HSE06 hybrid DFT run on α-dibismuth tritelluride, Si_i finished: distance from the Si atom to its nearest neighbour, Te (charge +4) = 2.51 Å, distance from the Si atom to its nearest neighbour, Te (charge +2) = 2.55 Å